Formula, Symmetry, System, Method, Remark, Result
AuGa₇La₂, P4̄m2, "neutral point defect Ga_La, 30-atom cell, from the pure elements", r²SCAN+SOC, doubtful: it includes the strain energy of another functional's geometry, formation energy E_f 3.84 eV
GeMnNV₂, I4/mcm, -, SevenNet-0 (machine-learned potential), doubtful: it relaxed to a cell whose proportions differ from the given one's by over 8%, mean atomic volume 11.4 A^3/atom